First-principles data

GaMe3 adsorbed on bare GaP(110), coverage 0.80 per nm², intact by r2SCAN+rVV10 (remark: at best metastable, as a reacted form is lower in r2SCAN+rVV10) -> Bader charge on the adsorbate (net, positive for electron loss) -0.07 e, adsorbate-induced shift of the vacuum level -0.09 eV
hydroxylated hexagonal La2O3(0001), with 10.0 OH per nm², C atom (in C8H24N4Ta; bonded to 3 H and N; one of 8 alike) of the adsorbed product of the step O-H* + Ta(NMe2)5 → O-Ta(NMe2)4* + HNMe2, coverage 0.83 per nm² by HSE06 ΔSCF on r2SCAN+rVV10 geometries (remark: its lab check passed, but had no case like this; one of several forms of this termination; the surface is metastable, as it has a lower form; the product may have lower forms; a little less sure, as it converged slowly) -> C 1s binding energy (referenced to the vacuum level of the adsorbate-free surface, calibrated to one measured line) 289.36 eV
Ni3Si in Pm-3m, interstitial I, most stable site, I takes a site of Si and pushes that atom out, I next to 12 Ni, host Ni/Si displaced off the lattice sites by r²SCAN -> ħω_min of the three I normal modes (frozen host) 18 meV, intermediate ħω of the three localized I modes in a rigid host lattice 20 meV, ħω_max of the three I modes (fixed host) 22 meV
aqueous reaction in which H2O2 combined with NH3 oxidizes the silicon–silicon bond of SiHF2-SiH3 (a molecular model of silicon), 3 further explicit waters, etchant at 1 mol/L, its parts already together, an alternative to the lowest path found, multistep oxidation by DLPNO-CCSD(T)/CBS//B3LYP-D4 plus ωB97M-V/SMD solvation (remark: this method missed its lab check) -> Gibbs energy of activation at 25 °C taken as the largest increase from the reactants or any preceding minimum 35.6 kJ/mol
amorphous In-Zn oxide (In:Zn = 1:1), O atom (neighbours Zn at 1.88 Å (which has 4 O), In at 2.01 Å (4 O), In at 2.15 Å (6 O); 2.73 Å from the defect) at an O vacancy holding two H (charge 0; as two H on metals; the missing O was bonded to 3 In and 1 Zn; nearest metals Zn at 1.9 Å, In at 2.1 Å, In at 2.2 Å, In at 2.8 Å and In at 3.0 Å) by LAK ΔSCF on r2SCAN geometries (remark: not checked against measurements; a learned potential made the glass) -> ΔBE(O 1s) relative to the O mean in the defect-free film -0.02 eV
splitting of Hf(HF)NF3* into HfNF3* + HF* on the mixed hafnium/nitrogen-terminated HfN(100) surface by r2SCAN+rVV10//rev-vdW-DF2 (remark: the same calculation in rev-vdW-DF2 missed its lab check; freeing the products takes more than this barrier; a reactant or product has no intact minimum) -> intrinsic activation energy of the surface step, from the adsorbed reactant 0.54 eV
Cs adatom on free-standing 1H-MoSe2 monolayer with a MoSe_6 vacancy, one Mo removed with all six nearest Se by rev-vdW-DF2 on r2SCAN+rVV10 geometries (remark: the same calculation in r2SCAN+rVV10 missed its lab check; the empty opening is metastable) -> depth of the deepest binding site below the free-atom energy (positive if bound) 3.57 eV, energy at the penetration transition state, referenced to the free atom -2.41 eV, energy at the most stable site relative to an adatom on the pristine sheet -2.10 eV, transition-state energy of through-layer migration, adatom on the pristine layer as reference -0.94 eV
hydrogen-passivated (2×1) reconstruction of the silicon (001) surface, outside the reaction site, reaction SiF4(g) → SiF3* + F* (dissociative adsorption) at neighbouring atoms of two dimers in one row (bare Si and bare Si), 2.36 nm² cell by r2SCAN+rVV10 -> Si–Si distance for the bond formed in the reaction, in the product 2.32 angstrom, F–Si distance for the bond formed in the reaction, in the product 1.61 angstrom
a-In–Ga–Zn–O with cation ratio In:Ga:Zn = 1:4:1, O atom (bonded to 1 In, 2 Ga and 1 Zn; 3.62 Å from the defect) at an O vacancy holding one H (charge +1; as H on metal; the missing O was bonded to 2 Ga and 1 Zn; nearest metals Ga at 1.7 Å, Ga at 2.2 Å, Zn at 2.7 Å, Ga at 2.9 Å and Ga at 3.5 Å) by LAK on r2SCAN geometries (remark: such values missed their lab check; a learned potential made the glass) -> C_Q(¹⁷O) 4.81 MHz
titanium disilicide in Cmcm, Ni solute, rich limits set by the pure elements or spontaneous vacancies, ignoring other compounds by RPBE on r2SCAN geometries (remark: the same calculation in r2SCAN missed its lab check) -> activation energy for Ti-vacancy-mediated diffusion at equilibrium under Ti-rich conditions, referenced to the most stable site 9.19 eV, equilibrium activation energy Q for diffusion via Si vacancies in the Ti-rich limit, measured from its lowest-energy site 1.47 eV, equilibrium activation energy Q for diffusion via Ti vacancies in the Si-rich limit, measured from its lowest-energy site 5.74 eV, activation energy for Si-vacancy-mediated diffusion at equilibrium under Si-rich conditions, referenced to the most stable site 2.16 eV
wet-etch step in which aqueous H2O2 breaks the Ge-O bond of the GeO2 cluster model GeF3-OGe(OH)3 while keeping its own O-O bond, 3 further explicit waters, etchant at 1 mol/L, associative path by ωB97M-V/SMD//B3LYP-D4 (remark: this method missed its lab check) -> maximum Gibbs energy rise from the reactants or any on- or off-path minimum to a later transition state at 25 °C 46.6 kJ/mol, log10 k (Eyring, per bond, k in s⁻¹, 25 °C, 1 M etchant) 4.6
free-standing (001) slab of polar orthorhombic (Pca21) ZrO2 with 6 cation layers, polar axis c, 1×2 cell, with 2 × (OH⁻ added on the positive face and H⁺ added on the negative face), doped with 1 Nb for Zr and 1 N for O per 53 Å² cell, dopants in the outermost cation layer at the polarization's positive face by r2SCAN+rVV10 (remark: not checked against measurements; includes a lasting rearrangement of the host; sensitive to the arrangement of H; the k-mesh can miss a band edge) -> IE (positive polar face) 6.63 eV, E_vac − E_VBM at the negative polar surface 5.89 eV, electron affinity of the positive polar surface 3.08 eV, P− surface electron affinity 2.33 eV, theoretical band gap (counting any surface states) 3.56 eV